{"formula": "trigonal NiPtBi2(11-20) surface", "sg": "P-3m1", "case": "4.3-Å-thick slab", "xc": "r2SCAN", "mean distance to the nearest neighbour [Å]": 2.599, "distance between the film's outermost nuclei [Å]": 2.632, "shortest distance between two atoms [Å]": 2.577}
{"formula": "rhombohedral cobalt(III) chloride (CoCl3)", "sg": "R-3", "case": "ultrathin sheet, 1-layer", "xc": "r2SCAN+rVV10", "mean distance to the nearest neighbour [Å]": 2.237, "height between the outermost atoms [Å]": 2.534, "lattice constant a [Å]": 5.713}
{"formula": "orthorhombic Sc3GaAlN5(010) surface", "sg": "Imm2", "case": "8.8-Å-thick slab", "xc": "HSE06", "mean distance to the nearest neighbour [Å]": 2.114, "distance between the film's outermost nuclei [Å]": 6.691, "shortest distance between two atoms [Å]": 2.059}
{"formula": "orthorhombic CaAu2Al(100) surface", "sg": "Pnma", "case": "11.2-Å-thick slab", "xc": "r2SCAN", "mean distance to the nearest neighbour [Å]": 2.698, "distance between the film's outermost nuclei [Å]": 9.771, "shortest distance between two atoms [Å]": 2.522}
{"formula": "Ti2NbSi6", "sg": "C222", "case": "(001) surface, 6.6 Å film", "xc": "r2SCAN", "mean distance to the nearest neighbour [Å]": 2.593, "distance between the film's outermost nuclei [Å]": 4.427, "shortest distance between two atoms [Å]": 2.591}
{"formula": "Sc4TiN4", "sg": "I4/m", "case": "(100) surface, 13.9 Å film", "xc": "r2SCAN", "mean distance to the nearest neighbour [Å]": 2.094, "distance between the film's outermost nuclei [Å]": 13.32, "shortest distance between two atoms [Å]": 1.942}
{"formula": "orthorhombic HfZr2Rh2NiAl3(010) surface", "sg": "Amm2", "case": "6.1-Å-thick slab", "xc": "r2SCAN", "mean distance to the nearest neighbour [Å]": 2.560, "distance between the film's outermost nuclei [Å]": 4.561, "shortest distance between two atoms [Å]": 2.430}
{"formula": "YSc2PtGa3Ge2", "sg": "Amm2", "case": "(010) surface, 17.8 Å film", "xc": "r2SCAN", "mean distance to the nearest neighbour [Å]": 2.660, "distance between the film's outermost nuclei [Å]": 16.40, "shortest distance between two atoms [Å]": 2.552}
{"formula": "YbAu2Si2", "sg": "I4/mmm", "case": "(100) surface, 8.5 Å film", "xc": "r2SCAN", "mean distance to the nearest neighbour [Å]": 2.551, "distance between the film's outermost nuclei [Å]": 6.704, "shortest distance between two atoms [Å]": 2.315}
{"formula": "tetragonal GeSc2Te4(100) surface", "sg": "I-4m2", "case": "11.6-Å-thick slab", "xc": "HSE06", "mean distance to the nearest neighbour [Å]": 2.790, "distance between the film's outermost nuclei [Å]": 9.743, "shortest distance between two atoms [Å]": 2.738}
{"formula": "rhombohedral TiV2NiSi2(11-20) surface", "sg": "R-3m", "case": "3.7-Å-thick slab", "xc": "r2SCAN", "mean distance to the nearest neighbour [Å]": 2.229, "distance between the film's outermost nuclei [Å]": 3.240, "shortest distance between two atoms [Å]": 1.856}
{"formula": "monoclinic KOsOBr4", "sg": "C2/m", "case": "ultrathin sheet, 1-layer", "xc": "r2SCAN+D3(BJ)", "mean distance to the nearest neighbour [Å]": 2.435, "height between the outermost atoms [Å]": 3.590, "lattice constant a [Å]": 3.672, "lattice constant b [Å]": 7.725}
{"formula": "orthorhombic CuSbSe(010) surface", "sg": "Pnma", "case": "8.2-Å-thick slab", "xc": "r2SCAN", "mean distance to the nearest neighbour [Å]": 2.429, "distance between the film's outermost nuclei [Å]": 6.688, "shortest distance between two atoms [Å]": 2.339}
{"formula": "orthorhombic Pb5S3SeTe(100) surface", "sg": "Imm2", "case": "8.5-Å-thick slab", "xc": "r2SCAN", "mean distance to the nearest neighbour [Å]": 2.779, "distance between the film's outermost nuclei [Å]": 6.998, "shortest distance between two atoms [Å]": 2.714}
{"formula": "LaScO3", "sg": "P-6m2", "case": "(11-20) surface, 8.9 Å film", "xc": "HSE06", "mean distance to the nearest neighbour [Å]": 2.111, "distance between the film's outermost nuclei [Å]": 8.549, "shortest distance between two atoms [Å]": 1.895}
{"formula": "rhombohedral magnesium hafnate (MgHfO3)", "sg": "R-3", "case": "(10-11) surface, 17.5-Å-thick slab", "xc": "HSE06", "mean distance to the nearest neighbour [Å]": 1.999, "distance between the film's outermost nuclei [Å]": 16.72, "shortest distance between two atoms [Å]": 1.884}
{"formula": "Au2Al", "sg": "Pnma", "case": "(001) surface, 13.3 Å film", "xc": "r2SCAN", "mean distance to the nearest neighbour [Å]": 2.623, "distance between the film's outermost nuclei [Å]": 12.08, "shortest distance between two atoms [Å]": 2.591}
{"formula": "orthorhombic In2SnTeO8(010) surface", "sg": "Cmmm", "case": "10.5-Å-thick slab", "xc": "r2SCAN", "mean distance to the nearest neighbour [Å]": 1.980, "distance between the film's outermost nuclei [Å]": 9.558, "shortest distance between two atoms [Å]": 1.899}
{"formula": "NbPdSi", "sg": "Pnma", "case": "(010) surface, 7.5 Å film", "xc": "r2SCAN", "mean distance to the nearest neighbour [Å]": 2.474, "distance between the film's outermost nuclei [Å]": 5.781, "shortest distance between two atoms [Å]": 2.373}
{"formula": "orthorhombic Ca2AgN(001) surface", "sg": "Cmcm", "case": "7.3-Å-thick slab", "xc": "r2SCAN", "mean distance to the nearest neighbour [Å]": 2.478, "distance between the film's outermost nuclei [Å]": 5.003, "shortest distance between two atoms [Å]": 2.362}
{"formula": "Ti3SiC", "case": "thin (001)-oriented layer, approximately 12 Å thick, indexed in the ordered unit cell, with Nb on the outermost Ti sites", "xc": "PBEsol", "mean distance to the nearest neighbour [Å]": 2.180, "height between the outermost atoms [Å]": 10.62, "distance from a replaced site to the nearest atom of the rest of the film [Å]": 2.051}
{"formula": "monoclinic Pd5Se(010) surface", "sg": "C2/m", "case": "6.5-Å-thick slab", "xc": "r2SCAN", "mean distance to the nearest neighbour [Å]": 2.511, "distance between the film's outermost nuclei [Å]": 4.501, "shortest distance between two atoms [Å]": 2.447}
{"formula": "CoPt2Ni4", "case": "(100) film, about 8 Å thick (on the ordered crystal's own axes), with Fe for the outermost Pt", "xc": "PBEsol", "mean distance to the nearest neighbour [Å]": 2.403, "height between the outermost atoms [Å]": 7.320, "distance from a replaced site to the nearest atom of the rest of the film [Å]": 2.304}
{"formula": "rhombohedral CoPdNi2(11-20) surface", "sg": "R3m", "case": "7.7-Å-thick slab", "xc": "PBEsol", "mean distance to the nearest neighbour [Å]": 2.393, "distance between the film's outermost nuclei [Å]": 6.806, "shortest distance between two atoms [Å]": 2.310}